{"compound": "rhombohedral Ti4C3", "space_group": "#166", "system": "under biaxial strain of +1.5% in the (10-10) plane", "method": "PBEsol", "electronic density of states near the Fermi level (within about 0.2 eV) [states/eV per atom]": 0.751, "strain energy Es [meV/atom]": 2.585, "average in-plane normal stress (+ tensile, − compressive) [GPa]": 2.154}
{"compound": "MoZr2N3", "space_group": "P-3m1", "method": "r2SCAN", "electronic density of states near the Fermi level (within about 0.2 eV) [states/eV per atom]": 0.504}
{"compound": "hexagonal WTaTe4", "space_group": "#187", "system": "+3% biaxial strain parallel to (0001), zero out-of-plane strain", "method": "rev-vdW-DF2", "electronic density of states near the Fermi level (within about 0.2 eV) [states/eV per atom]": 0.523, "strain energy Es [meV/atom]": 20.58, "average in-plane normal stress (+ tensile, − compressive) [GPa]": 4.027}
{"compound": "rhombohedral TiTaC2", "space_group": "#166", "system": "under biaxial strain of +1% in the (0001) plane", "method": "PBEsol", "electronic density of states near the Fermi level (within about 0.2 eV) [states/eV per atom]": 0.297, "average Fermi velocity [10⁵ m/s]": 6.639, "strain energy Es [meV/atom]": 3.845, "average in-plane normal stress (+ tensile, − compressive) [GPa]": 6.029}
{"compound": "rhombohedral FeZnPBr", "space_group": "#160", "method": "rev-vdW-DF2", "remark": "not the ground state", "electronic density of states near the Fermi level (within about 0.2 eV) [states/eV per atom]": 0.939, "average Fermi velocity [10⁵ m/s]": 2.132, "spin polarization near the Fermi level [%]": -58.01, "maximum local spin moment [μ_B]": 2.541}
{"compound": "tetragonal Ga2S2Te", "space_group": "#139", "system": "with the lattice vectors of In2S2Te", "method": "WC", "electronic density of states near the Fermi level (within about 0.2 eV) [states/eV per atom]": 0.928}
{"compound": "NiAs-type MoN", "system": "+2.4% [0001] uniaxial strain, lateral dimensions fixed", "method": "PBEsol", "electronic density of states near the Fermi level (within about 0.2 eV) [states/eV per atom]": 0.490, "average Fermi velocity [10⁵ m/s]": 6.783, "strain energy Es [meV/atom]": 13.20, "σ_uniaxial (tensile > 0) [GPa]": 17.95}
{"compound": "rhombohedral GeSiCSn", "space_group": "#160", "method": "PBEsol", "electronic density of states near the Fermi level (within about 0.2 eV) [states/eV per atom]": 0.357, "average Fermi velocity [10⁵ m/s]": 8.397}
{"compound": "Ru2HgSi", "space_group": "P4/mmm", "method": "PBEsol", "electronic density of states near the Fermi level (within about 0.2 eV) [states/eV per atom]": 1.077, "average Fermi velocity [10⁵ m/s]": 3.144}
{"compound": "rhombohedral Cu2PF", "space_group": "#166", "method": "LDA", "electronic density of states near the Fermi level (within about 0.2 eV) [states/eV per atom]": 0.323, "average Fermi velocity [10⁵ m/s]": 5.900}
{"compound": "tetragonal WMoO6", "space_group": "#123", "method": "LDA", "remark": "doubtful", "electronic density of states near the Fermi level (within about 0.2 eV) [states/eV per atom]": 0.101}
{"compound": "monoclinic HfTi3Si4", "space_group": "#6", "system": "under biaxial strain of +0.75% in the (001) plane", "method": "PBE", "electronic density of states near the Fermi level (within about 0.2 eV) [states/eV per atom]": 0.305, "strain energy Es [meV/atom]": 1.331, "average in-plane normal stress (+ tensile, − compressive) [GPa]": 2.025}